{"formula": "β-Si3N4(0001) with NH2 and NH coverages of 6.0 and 6.0 nm⁻²", "case": "etch step (*N)2(*NH)HfF + HF(g) + H2O(g) → (*N)2HfF2···*NH2 + H2O(g) (HF adding across the Hf-N back bond (to *NH), with H2O as the proton's relay; Hf in place of the reacting Si atom; the site also has a dative bond to *NH), supercell cross-section 1.50 nm²", "xc": "rev-vdW-DF2//r²SCAN+rVV10", "remark": "r2SCAN+rVV10 missed its lab check on barriers", "reaction barrier measured from the adsorbed initial state [eV]": 0.42, "saddle-point energy relative to the separated-reactant asymptote [eV]": -0.76, "ΔE‡_rev (adsorbed products → TS) [eV]": 1.11, "effective activation energy E_a,eff (largest rise from any state to any subsequent state, desorption included) [eV]": 0.42}
{"formula": "a-SiO2 (4.1 F/nm²)", "case": "etch step (*O)2SiF2 + CF2(g) → (*O)SiF2-CF2-*O (CF2 inserting into the Si-O back bond), site with one Si having initial d(Si–F) = 1.56, 1.58 Å and d(Si–O) = 1.60, 1.61 Å, breaking the 1.61 Å bond, cell area 1.45 nm²", "xc": "HSE06-D3(BJ)//r²SCAN+rVV10 with a ωB97M-V cluster correction", "remark": "r2SCAN+rVV10 missed its lab check on barriers; one patch of a glass that a learned potential made; one site of one small amorphous model; the surface is metastable, as it has a lower form", "reaction barrier measured from the adsorbed initial state [eV]": 0.78, "saddle-point energy relative to the separated-reactant asymptote [eV]": 0.57, "back-reaction barrier [eV]": 1.03, "overall activation energy (maximum energy increase from any state to any subsequent state) [eV]": 0.78}
{"formula": "Si(110), with one H on each top Si atom", "case": "etch step (*Si)(*SiH)2SiH + HF(g) → (*Si)(*SiH)SiHF + *SiH2 (HF breaking the Si-Si chain bond), 1.25 nm² cell", "xc": "RPBE//r²SCAN+rVV10", "remark": "r2SCAN+rVV10 missed its lab check on barriers", "reaction barrier measured from the adsorbed initial state [eV]": 1.97, "saddle-point energy relative to the separated-reactant asymptote [eV]": 1.97, "back-reaction barrier [eV]": 1.66}
{"formula": "Cl-covered Ge(111)", "case": "reaction SiH4(g) + Cl* → SiH3* + HCl(g) (exchange with a surface group; the two bonds swap partners) at a surface Ge atom, 1.25 nm² cell", "xc": "rev-vdW-DF2//r²SCAN+rVV10", "remark": "not checked against measurements", "activation energy with respect to the adsorbed reactant [eV]": 2.27, "ΔE_TS with reactants at infinite separation as reference [eV]": 2.14, "ΔE‡_rev (adsorbed products) [eV]": 2.18, "E_a,overall incl. desorption (largest energy increase from any state to a later one) [eV]": 2.27}
{"formula": "hydrogen-passivated silicon (110) surface outside the reaction site", "case": "reaction CH3* + H* → CH4(g) (recombinative desorption) at two top atoms that surface each other across a trough (Ge-CH3 and Ge-H), periodic surface cell, 1.25 nm²", "xc": "HSE06-D3(BJ)//r²SCAN+rVV10", "remark": "r2SCAN+rVV10 missed its lab check on barriers; a state with two lone dangling bonds may have a lower, spin-polarized form", "activation barrier from the start of the path [eV]": 2.48, "ΔE‡_rev (adsorbed products) [eV]": 1.21}
{"formula": "hydroxylated m-ZrO2(-111), OH_br density = 4.5 nm⁻² (br = bridging)", "case": "reaction O-H* + O-Zr(NEtMe)3* → (O)2Zr(NEtMe)2* + HNEtMe (later ligand exchange; following O-H* + Zr(NEtMe)4 → O-Zr(NEtMe)3* + HNEtMe; the grafted Zr is bonded to two O of the surface), periodic surface cell, 1.33 nm²", "xc": "HSE06-D3(BJ)//r²SCAN+rVV10", "remark": "r2SCAN+rVV10 missed its lab check on barriers", "forward reaction barrier, E_a,fwd [eV]": 1.23, "ΔE‡_rev (adsorbed products) [eV]": 0.56}
{"formula": "Ir(111) with 1.0 Cl/nm² on the terrace", "case": "etch step *IrCl2 + *Cl → IrCl3(g) (the Ir is an adatom, and takes Cl from the terrace), 1.02 nm^2 surface supercell", "xc": "rev-vdW-DF2//r²SCAN+rVV10", "remark": "not checked against measurements; a lower path may exist; a structure isn't fully relaxed; other bonds change too", "activation barrier relative to the initial state [eV]": 0.34, "barrier for the reverse step, starting from the adsorbed products [eV]": 0.09}
{"formula": "fluorinated α-Al2O3(0001) with 15.3×10¹⁴ F/cm²", "case": "ligand transfer F* + SiCl3(CH3) → Cl* + SiFCl2(CH3), which hands Cl to a top Al atom (originally bonded to 3 O and 3 F), 1.37 nm^2 surface supercell", "xc": "HSE06-D3(BJ)//r²SCAN+rVV10", "remark": "r2SCAN+rVV10 missed its lab check on barriers; a higher saddle may lie on the way; a surface atom is also pulled from its site", "reaction barrier with respect to the adsorbed reactant [eV]": 3.12, "saddle-point energy relative to the separated reactants [eV]": 2.67, "barrier for the reverse step, starting from the adsorbed products [eV]": 1.05, "E_a,overall (largest rise from any state to a later one, incl. desorption) [eV]": 3.12}
{"formula": "bare Mo(110)", "case": "reaction [C5H7O2]* + MoCl5 → Cl* + [C5H7O2]MoCl4* at a full inhibitor layer of acetylacetone (enol) (bound by Hacac → C5H7O2* + ½ H2; 3.3 per nm²), 1.54 nm² cell", "xc": "rev-vdW-DF2//r²SCAN+rVV10", "remark": "not checked against measurements; from a constrained structure, not a true saddle; the adsorbed precursor is ionized, so this holds only at about one per cell", "energy barrier with respect to the adsorbed state [eV]": 1.39}
{"formula": "bare Ru(10-10)", "case": "reaction HfCl4 → HfCl3* + Cl*, 0.92 nm² cell", "xc": "RPBE//r²SCAN+rVV10", "remark": "r2SCAN+rVV10 missed its lab check on barriers; its electronic state is in doubt; r2SCAN+rVV10's magnetism here may be an artefact", "energy barrier with respect to the adsorbed state [eV]": 0.24, "ΔE‡ relative to the separated reactants [eV]": -1.79}